Measurements on unstrained CoPd (Fm-3m) find a saturation moment per atom of 1.16 μB (extrapolated to 0 K and infinite field, magnetic induction). When CoPd (space group Pmma) (-3% biaxial strain in the (001) plane) is calculated with vdW-DF, the magnetic moment is 1.1 μB/atom.

We ran LDA on CaMn2Sb2 (space group P-3m1) (+3% biaxial strain in the (0001) plane) (remark: not the ground state) and found that its magnetic moment is 1.5 μB/atom.

When the iron silicide Fe3Si2 (space group R-3m, no. 166) (-2.25% biaxial strain in the (0001) plane, other dimensions held) is calculated with PBEsol, the magnetic moment is 0.9 μB/atom.

When the manganese cobalt aluminum germanide Mn2Co4AlGe (space group P4/mmm, no. 123) is calculated with LDA, the magnetic moment is 1.1 μB/atom.